Calculated properties

Cu2Ni6PdSn3 (space group P-3m1, #164), -1.5% biaxial strain parallel to (0001)
functional: GGA-PBEsol
lattice constant a: 4.128 Å
lattice constant c: 10.44 Å
density: 10.15 g/cm³
mean distance to the nearest neighbour: 2.510 Å
shortest distance from Cu to its first shell of neighbours: 2.502 Å
longest distance from Cu to its first shell of neighbours: 2.599 Å